Simulation summary

[DFT (r2SCAN)] Pb7STe6 (C2/m, no. 12), +0.5% biaxial strain in the (001) plane: longest distance from S to its first shell of neighbours = 3.086 Å, strain normal to the (001) plane = -0.363 %
[HSE06+D3] elemental sulfur (C2/c, no. 15), at 4 GPa: longest distance from S to its first shell of neighbours = 2.050 Å, change in volume = -23.57 %
[r2SCAN+rVV10] Mo4SSe3Te4 (Cm), at 4 GPa: longest distance from S to its first shell of neighbours = 2.420 Å, change in volume = -7.451 %
[DFT (r2SCAN)] Cu2SO3 (P21/c), -1.6% biaxial strain in the (010) plane: longest distance from S to its first shell of neighbours = 1.540 Å, strain normal to the (010) plane = 1.489 %
[DFT (r2SCAN)] Zr3In2S6 (C2/m), -0.75% biaxial strain in the (010) plane: longest distance from S to its first shell of neighbours = 2.603 Å, strain normal to the (010) plane = 0.301 %
[r2SCAN+D3(BJ)] WNbS2Se2 (Pm, no. 6), -0.8% biaxial strain in the (001) plane: longest distance from S to its first shell of neighbours = 2.429 Å, strain normal to the (001) plane = 0.231 %
[HSE06+D3] C22H24S2 (P-1, no. 2), at 2 GPa: longest distance from S to its first shell of neighbours = 1.732 Å, change in volume = -11.88 %